Simulation summary

crystal	space group	system	functional	remark	result
monoclinic HfO<sub>2</sub>	-	W–Al defect pair (W<sub>Hf</sub>–Al<sub>Hf</sub>), charge 0, spin 1/2, about C1 symmetry, nucleus: O with 1 W at 1.93 Å and 2 Hf at 2.16 Å, 1.93 Å from the atom with the most spin	DD-PBE0 on HSE06 geometries	the sign means little, as η is near 1	nuclear quadrupole coupling constant of ¹⁷O -2.44 MHz
θ-Al<sub>2</sub>O<sub>3</sub>	-	H–Ga defect pair (H<sub>i</sub>–Ga<sub>Al</sub>), charge 0, spin 1/2, on the Al site with 4 O at a mean 1.77 Å, about C1 symmetry, nucleus: O with 1 Ga at 1.89 Å and 3 Al at 1.93 to 1.98 Å, 2.28 Å from the atom with the most spin	r2SCAN on HSE06 geometries	this charge is never the stable one	nuclear quadrupole coupling constant of ¹⁷O -2.23 MHz; N↑ − N↓ in the atom's Voronoi cell 0.037 electrons
HfSiO4	I41/amd	La on Hf's site next to La on Hf's site, charge -1, spin 1/2, about C2h symmetry, nucleus: O with 1 Si at 1.60 Å, 1 Hf at 2.09 Å and 1 La at 2.50 Å, 2.47 Å from the atom with the most spin, mean of 2 alike	DFT-HSE06	the sign means little, as η is near 1	nuclear quadrupole coupling constant of ¹⁷O 3.10 MHz; quadrupolar asymmetry parameter η<sub>Q</sub> 0.99
baddeleyite (ZrO<sub>2</sub>)	-	Cr on the Zr site, charge 0, spin 1, about C1 symmetry, nucleus: O with 1 Cr at 1.80 Å and 2 Zr at 2.15 to 2.20 Å, 1.8 Å from the atom with the most spin	r2SCAN on HSE06 geometries	-	nuclear quadrupole coupling constant of ¹⁷O -2.85 MHz; N↑ − N↓ in the atom's Voronoi cell -0.025 electrons
HfZrO4	Pc	Sc on Hf's site, polar orthorhombic phase, Hf and Zr in alternate (001) planes, charge 0, spin 1/2, about C1 symmetry, nucleus: O with 1 Hf at 2.02 Å, 1 Zr at 2.12 Å and 1 Sc at 2.16 Å, 2.69 Å from the atom with the most spin	DD-PBE0 on HSE06 geometries	a lower, rearranged state exists; the sign means little, as η is near 1	nuclear quadrupole coupling constant of ¹⁷O -0.80 MHz